Simulation summary

crystal & space group & functional & formation energy from the elements [eV atom⁻¹] & observed \\
\hline
delta-GaSe & P6₃mc, #186 & r2SCAN+rVV10 & -0.68 & GaSe (phase not stated): formation enthalpy = -38 kcal/mol (298 K) \\